First-principles data

scheelite-type CaMoO4
functional: r²SCAN
bulk modulus: 85 GPa
measured: bulk modulus = 80 GPa

Cd3SiO5(111) slab (P-43m, no. 215)
functional: r²SCAN
remark: may be polar
surface energy: 0.9 J/m2